DFT (PBEsol) run on Ta3CrAl2C2 [P3m1], +3% biaxial strain in the (0001) plane, other dimensions held finished: average DOS within approximately ±0.2 eV of the Fermi level = 0.487 states/eV per atom, strain energy per atom = 32.86 meV atom⁻¹, ⟨σ∥⟩ (tension positive) = 11.97 GPa
AM05 run on FeCrV₂ [Fm3̄m, #225] finished: average DOS within approximately ±0.2 eV of the Fermi level = 0.517 states/eV per atom, ⟨vF⟩ = 2.779 10⁵ m/s
OFR2 run on Ti2ReSSe5 [Cm] finished: average DOS within approximately ±0.2 eV of the Fermi level = 0.816 states/eV per atom
DFT (PBEsol) run on Sr2Pd3AgBi4 [P-4m2] finished: average DOS within approximately ±0.2 eV of the Fermi level = 0.415 states/eV per atom
WC run on Rh3Au5 [I-4m2] finished: average DOS within approximately ±0.2 eV of the Fermi level = 1.223 states/eV per atom
vdW-DF-cx run on Ga₅N₂PAs₂ [R3m, #160] finished: average DOS within approximately ±0.2 eV of the Fermi level = 0.060 states/eV per atom
DFT (PBEsol) run on AsGa₃N₄ [Pmm2, #25], same cell size and shape as InGa₃N₄ finished: average DOS within approximately ±0.2 eV of the Fermi level = 0.162 states/eV per atom
PBEsol+U run on CmSe₂ [Fm3̄m, #225] finished: average DOS within approximately ±0.2 eV of the Fermi level = 0.806 states/eV per atom, ⟨vF⟩ = 4.607 10⁵ m/s, degree of spin polarisation around EF = -13.06 %, maximum local spin moment = 6.820 Bohr magnetons
mTASK run on Sn₂Fe₃Ge [P6/mmm, #191], moments aligned in the same direction finished: average DOS within approximately ±0.2 eV of the Fermi level = 0.377 states/eV per atom, maximum local spin moment = 2.633 Bohr magnetons
DFT (PBEsol) run on Ni₄HfScSi₂ [Amm2, #38] finished: average DOS within approximately ±0.2 eV of the Fermi level = 0.488 states/eV per atom, Voigt–Reuss–Hill shear modulus = 86.86 GPa, isotropic Young's modulus in the Voigt–Reuss–Hill (VRH) scheme = 223.6 GPa, Poisson's ratio (Voigt–Reuss–Hill average) = 0.287, isotropic aggregate VP = 6.009 km s⁻¹, transverse elastic wave velocity in the polycrystal = 3.284 km s⁻¹
BEEF-vdW run on NbGeO₄ [Cmmm, #65], biaxially strained by -1% in the (001) plane finished: average DOS within approximately ±0.2 eV of the Fermi level = 0.252 states/eV per atom, strain energy per atom = 2.879 meV atom⁻¹, ⟨σ∥⟩ (tension positive) = -4.011 GPa
DFT (PBEsol) run on Al₅AgNi₂Co₂ [P2/m, #10], under 2 GPa pressure finished: average DOS within approximately ±0.2 eV of the Fermi level = 0.506 states/eV per atom